one scandium atom on free-standing graphene with a six-atom hole (one ring) whose 6 rim atoms each carry one fluorine atom, at the site where it adsorbs by r²SCAN+rVV10 => Bader charge of Sc 1.60 e, shortest Sc-C distance 1.99 Å, shortest Sc-F distance 2.13 Å
amorphous oxide with a metal composition of In:Ga:Zn = 5:1:6, Zn atom (bonded to 4 O at 1.91 to 2.13 Å), no defects, quench #7 by r2SCAN meta-GGA (remark: such values missed their lab check; a learned potential made the glass) => quadrupole coupling C_Q of ⁶⁷Zn 19.1 MHz, field-gradient asymmetry η 0.86
amorphous Ga-Zn-O with Ga:Zn = 5:1, O atom (bonded to 3 Ga at 1.82 to 1.95 Å), no defects, quench #7 by HSE06 on r²SCAN geometries (remark: such values missed their lab check; a learned potential made the glass) => quadrupole coupling C_Q of ¹⁷O 4.71 MHz
single Sr atom on suspended single-layer GaSe with one V_Se in the top face by r²SCAN+rVV10 (remark: not checked against measurements; from below, a trap on the path costs more to leave) => barrier to pass through the sheet from where it lands (from above) 1.65 eV, barrier to pass through the sheet from where it lands (from below) 1.35 eV
β-Si3N4(0001) functionalized with NH2 at 6.0/nm² and NH at 6.0/nm², band of the C-C stretch of CH2 bonded to C and Si (mixed with the rock of CH3 bonded to C; C-C stretch of CH3 bonded to C; the lower in wavenumber of 2 such; one mode per cell) at the reacting site after the step N-H* + Si(nPr)Cl3 → N-Si(nPr)Cl2* + HCl, cell area 1.5 nm² by r²SCAN+rVV10 (remark: not checked against measurements; the product may have lower forms) => infrared intensity (per cell, field normal to the surface) 0.0 km/mol
(CH3)2NNH2* dissociation into N(CH3)2* and NH2* on Mo(110) with 10.7 preadsorbed NH per nm², surface cell area 1.12 nm² by RPBE//rev-vdW-DF2 (remark: further bonds break past the saddle) => activation barrier from the adsorbed reactant 1.21 eV
4H-silicon carbide, Ga-Mg pair (Ga_{Si}–Mg_{Si}), 4H polytype, charge -1, spin 1, on the hexagonal site of Si and the quasi-cubic site of Si, about C1 symmetry, nucleus: Si with 4 C at 1.85 to 1.89 Å, 3.76 Å from the atom with the most spin by r²SCAN on HSE06 geometries (remark: the ground state is unsure; the isotropic part lacks core polarization) => isotropic ²⁹Si hyperfine coupling a 13.2 MHz, axial ²⁹Si hyperfine coupling b (A∥ = a + 2b) 0.36 MHz
copper (111) (clean starting surface, added sulfur coverage 9.1 nm⁻²), recoil ejection of S from the surface, 6.884 eV S recoil perpendicular to and away from the surface, outermost site, 3 S–Cu surface bonds, cell area 0.66 nm², 0 K, one run by r²SCAN molecular dynamics => greatest force pulling the S back 4.03 eV/Å, rise of the S at the greatest force 0.97 Å, angle of its flight from the normal (as the S comes clear) 42 degrees, kinetic energy of its lateral motion (as the S comes clear) 0.17 eV, kinetic energy of the slab (as the S comes clear) 0.54 eV, largest displacement in the slab (as the S comes clear) 0.57 Å
slab model of the orthorhombic Pbcn Hf0.5Zr0.5O2 (100) surface (free-standing, 4 cation layers), hkl relative to a 4.9 Å × 5.7 Å × 5.2 Å cell, alternating Hf and Zr cation planes, unpassivated by one-shot HSE06 on r²SCAN+rVV10 orbitals and geometries (remark: not checked against measurements; it may have no barrier to the lower form; only metastable) => surface energy (mean of both faces) 1.88 J/m², energy relative to the bulk monoclinic (P21/c) phase 954.4 meV per cation
Cu3Al (space group Pmmn), unsupported nanowire of diameter 0.76 nm with its axis along [100], made, a shorter than b, 16 atoms per repeat, as Al4Cu12 by r2SCAN meta-GGA (remark: not checked against measurements) => excess energy over the bulk crystal (0 K) 0.707 eV/atom, excess energy per nominal surface area (0 K) 1.80 J/m²
bare Co(0001), surface Co atom (bonded to 9 Co, and to 2 C and Mo of the adsorbate; 0.3 Å above the adsorbate-free surface's top heavy atom) beside intact adsorbed Mo(C6H6)2, coverage 1.19 per nm² by PBEsol ΔSCF on r²SCAN+rVV10 geometries (remark: its lab check passed, but had no case like this; partly dissociated, with a bond stretched by over 18%; about the mean of a spin-split line) => core-level Co 2p3/2 binding-energy shift (relative to the substrate's own line) -0.13 eV
(111) SrO/BaO superlattice in the rock-salt structure, fully relaxed R-3m cell, repeat of 2 + 2 cation layers by DD-PBE0 on r²SCAN+rVV10 geometries (remark: not checked against measurements) => calculated band gap 4.50 eV